DFT results

We ran r2SCAN meta-GGA on N on O's site in amorphous Ga-Zn oxide (Ga:Zn = 1:5) (charge -1, as a nitride ion, with N bonded to Zn at 1.87 Å, Zn at 1.93 Å, Zn at 1.97 Å, Zn at 1.99 Å) (remark: a learned potential made the glass) and found that its maximum harmonic wavenumber ν̃_max of the defect atoms, host held fixed is 646 cm^-1 and its net atomic charge of that N from Bader analysis is -1.51 e. When N on O's site in amorphous In-Zn oxide (In:Zn = 5:1) (charge -1, as a nitride ion, with N bonded to In at 2.08 Å, In at 2.12 Å, In at 2.15 Å, In at 2.21 Å) is calculated with r2SCAN meta-GGA (remark: a learned potential made the glass), the maximum harmonic wavenumber ν̃_max of the defect atoms, host held fixed is 660 cm^-1 and the net atomic charge of that N from Bader analysis is -1.54 e. We ran r2SCAN meta-GGA on interstitial O in non-crystalline In-Ga oxide of metal ratio In:Ga = 2:1 (charge -2, as an oxide ion, with O bonded to Ga at 1.83 Å, Ga at 1.91 Å, In at 2.16 Å) (remark: a learned potential made the glass) and found that its maximum harmonic wavenumber ν̃_max of the defect atoms, host held fixed is 621 cm^-1 and its net atomic charge of that O from Bader analysis is -1.32 e. We ran r2SCAN meta-GGA on one added water molecule (whole or as two hydroxyls) in amorphous InGaZnO4 (charge 0, as two hydroxyls, with O bonded to Zn at 1.92 Å, In at 2.11 Å, Zn at 2.24 Å, and O bonded to Ga at 1.96 Å, Zn at 2.17 Å, Ga at 2.20 Å) (remark: a learned potential made the glass) and found that its maximum harmonic wavenumber ν̃_max of the defect atoms, host held fixed is 3555 cm^-1 and its average net Bader charge on that O is -1.28 e. We ran r2SCAN meta-GGA on Cl on O's site in amorphous Ga-Zn oxide (Ga:Zn = 2:1) (charge +1, as a chloride ion, with Cl bonded to Ga at 2.27 Å, Zn at 2.30 Å) (remark: a learned potential made the glass) and found that its maximum harmonic wavenumber ν̃_max of the defect atoms, host held fixed is 318 cm^-1 and its net atomic charge of that Cl from Bader analysis is -0.63 e. We ran r2SCAN meta-GGA on interstitial F in non-crystalline In-Zn oxide of metal ratio In:Zn = 1:2 (Q = -1, fluoride ion, CN = 3, r(Zn–F) = 1.88/2.26/2.30 Å) (remark: a learned potential made the glass) and found that its maximum harmonic wavenumber ν̃_max of the defect atoms, host held fixed is 432 cm^-1 and its net atomic charge of that F from Bader analysis is -0.80 e. We ran r2SCAN meta-GGA on F interstitial defect in amorphous Ga2O3 (Q = -1, fluoride ion, CN = 3, r(Ga–F) = 1.97/2.26/2.32 Å) (remark: a learned potential made the glass) and found that its maximum harmonic wavenumber ν̃_max of the defect atoms, host held fixed is 394 cm^-1 and its net atomic charge of that F from Bader analysis is -0.81 e. When a single H2O inserted into amorphous In-Ga-Zn oxide (4:2:3 cation ratio) as an intact molecule or an OH pair (charge 0, as two hydroxyls, with O bonded to In at 2.21 Å, In at 2.24 Å, Zn at 2.44 Å, and O bonded to In at 2.17 Å, In at 2.21 Å) is calculated with r2SCAN meta-GGA (remark: a learned potential made the glass), the maximum harmonic wavenumber ν̃_max of the defect atoms, host held fixed is 3674 cm^-1 and the average net Bader charge on that O is -1.29 e.